Simulation summary

With r²SCAN, we obtain for AgBaCuF₆ (space group P312, no. 149) a net moment of 0.22 μB/atom.